{"compound": "ZnSr₂Ba₂", "system": "(001)-oriented film, slab thickness of about 13 Å, surface indexed in the ordered cell", "method": "PBEsol", "cell parameter a [angstrom]": 4.096, "⟨dNN⟩ [angstrom]": 3.704, "thickness t measured between outermost atomic centres [angstrom]": 10.13}
{"compound": "NbLa₃O₇", "space_group": "Cmcm", "system": "Ca-for-La substitution (Ca_La) (4-fold site), 8.33% Ca-doped", "method": "r²SCAN", "cell parameter a [angstrom]": 11.15, "unit-cell edge length b [angstrom]": 7.627, "lattice parameter c [angstrom]": 7.748, "average bond length at the dopant site (4 nearest neighbors) [angstrom]": 2.400, "change in average atomic volume [%]": 0.046}
{"compound": "Li2BaCd2Ge2", "space_group": "R-3m", "system": "In substituting for Ge, 1 in 8", "method": "r²SCAN", "cell parameter a [angstrom]": 4.625, "lattice parameter c [angstrom]": 26.41, "average bond length at the dopant site (10 nearest neighbors) [angstrom]": 3.133, "change in average atomic volume [%]": 1.817}
{"compound": "Zn₂NiSc₃", "space_group": "Cmmm", "method": "r²SCAN", "cell parameter a [angstrom]": 4.651, "unit-cell edge length b [angstrom]": 13.79, "lattice parameter c [angstrom]": 3.264, "density [g/cm3]": 5.143, "⟨dNN⟩ [angstrom]": 2.773, "shortest interatomic distance [angstrom]": 2.698}